DFT results

Q: What does r2SCAN+rVV10 give for the reaction P=O + H2 → P(H)-OH of one molecule with one P=O bond in P-doped silica glass (PSG, atomic P/Si = 1/8, Si32P4O74 supercell) (at one 1.45 Å bond picked as typical, with the attacked P bonded to O at 1.45, O at 1.55, O at 1.58 and O at 1.58 Å, and the double bond's O to 1 P, with the molecule beside it, before it reacts) (remark: the glass is a bond-switching model)?
A: The Bader charge on the attacked P atom is 3.76 e, the Bader net atomic charge q(O) of the double-bond oxygen is -1.46 e, the Bader charge q of the attacking H from the incoming molecule is -0.02 e and the Bader charge of the transferred hydrogen is 0.03 e.